{"formula": "β-Li2SO4", "sg": "P21/c", "xc": "r²SCAN+rVV10", "theoretical E_g^dir [eV]": 6.93}
{"formula": "In2AlP3", "sg": "Imm2", "xc": "HSE06", "theoretical E_g^dir [eV]": 2.19}